Simulation summary

monoclinic ScInNb₂O₈ (P2) was studied in r2SCAN0 (remark: doubtful: it includes the strain energy of another functional's geometry), where its ΔE_mix vs. P2/c InNbO₄ and P2/c ScNbO₄ equals 3.120 meV atom⁻¹.